First-principles data

| Formula | Symmetry | Case | expt. | Functional | Result |
|---|---|---|---|---|---|
| CsBeVS3 | Cmcm | - | - | r2SCAN | density ρ 3.62 g/cm^3 |
| BeFeN2 | I-42d | - | - | r2SCAN | calculated energy gap 0.00 eV |
| AgInS2 | R3m | - | - | r2SCAN | formation enthalpy -0.52 eV per atom |
| Mn2GaC MAX phase | P6_3/mmc | j: 0.55, double counting: fixed, bands: r2scan, kelvin: 600 | - | r2SCAN+DMFT at 600 K with J = 0.55 eV and a fixed double counting | percentage of magnetic-ion-derived states at the poorer edge of the DMFT gap Eg, reported as 0 if Eg is zero or set by a wide band 0.00 % |
| GaSi3 | Pmma | - | - | r2SCAN | magnetic moment per atom 0.00 μB/atom |
| YNiSi | P-6m2 | - | - | PBEsol | V/N 17.4 Å³ per atom |
| LiReO4 | P1 | - | LiReO4 (phase not stated): density 4.61 g/cm³ | r2SCAN | density ρ 4.25 g/cm^3; cohesive energy Ec 5.39 eV per atom |
| B2O3-I | - | - | - | r2SCAN | calculated minimum direct band gap 7.58 eV |
| SrW2Ni | I4/mmm | - | - | r2SCAN | magnetic moment per atom 0.00 μB/atom |
| TiTa7Fe4Ir6Sn8 | P-4m2 | double counting: fixed, bands: r2scan, kelvin: 600 | - | r2SCAN+DMFT at 600 K with a fixed double counting | percentage of magnetic-ion-derived states at the poorer edge of the DMFT gap Eg, reported as 0 if Eg is zero or set by a wide band 0.00 % |
| Sr2BiFeO6 | P2_1/c | - | - | r2SCANh | r2SCANh band gap 1.63 eV; r²SCANh direct–fundamental gap difference 0.11 eV |
| Ti4CN2F2 | C2/m | - | - | a learned potential, on a structure that the potential relaxed and DFT didn't | volume after relaxation with a machine-learning interatomic potential instead of DFT 10.84 Å³ per atom; MLIP formation energy (MLIP-relaxed structure, no DFT relaxation) -1.947 eV per atom; ΔE_MLIP vs. competing phases (MLIP-relaxed, not DFT-relaxed) 164 meV atom⁻¹ |
| SrHI | P4/nmm | - | - | diffusion Monte Carlo on cohesion (with LDA's fixed nodes, against r2SCAN) | DMC correction to the cohesive energy 0.03 eV per atom |
| ZrSe2S | Pnma | - | - | r2SCAN+rVV10 | G-modulus 23 GPa; Young's modulus of elasticity 59 GPa |
| B2SeS2 | C2 | - | - | r2SCAN+rVV10 | V/N 17.1 Å³ per atom |
| K2Nb3SbO11 | C2/c | - | - | r2SCAN | formation enthalpy -2.57 eV per atom |